First-principles data

## Pt<sub>2</sub>Sb [No. 41]
DFT-r2SCAN results
zz component of the Sb electric-field-gradient tensor in its principal axis system: 10.3 ×10²¹ V/m²
η<sub>Q</sub>(Sb): 0.70
magnitude of C<sub>Q</sub>(Sb): 135 MHz
highest NQR transition frequency for Sb: 37.5 MHz

## Ti2IrPdAl2 [P-6m2]
DFT-r2SCAN results
zz component of the Ti electric-field-gradient tensor in its principal axis system: -1.41 ×10²¹ V/m²
η<sub>Q</sub>(Ti): 0.00
magnitude of C<sub>Q</sub>(Ti): 8.44 MHz
highest NQR transition frequency for Ti: 1.81 MHz
zz component of the Pd electric-field-gradient tensor in its principal axis system: 8.72 ×10²¹ V/m²
η<sub>Q</sub>(Pd): 0.00

## Bi<sub>2</sub>In<sub>3</sub>S<sub>7</sub> [No. 36]
r2SCAN+rVV10 results
zz component of the Bi electric-field-gradient tensor in its principal axis system: 9.35 ×10²¹ V/m²
η<sub>Q</sub>(Bi): 0.51
magnitude of C<sub>Q</sub>(Bi): 95.4 MHz
highest NQR transition frequency for Bi: 15.6 MHz

## Hf2O [Pnnm]
DFT-r2SCAN results
zz component of the Hf electric-field-gradient tensor in its principal axis system: 7.68 ×10²¹ V/m²
η<sub>Q</sub>(Hf): 0.78
magnitude of C<sub>Q</sub>(Hf): 626 MHz
highest NQR transition frequency for Hf: 126 MHz
zz component of the O electric-field-gradient tensor in its principal axis system: 1.11 ×10²¹ V/m²
η<sub>Q</sub>(O): 0.65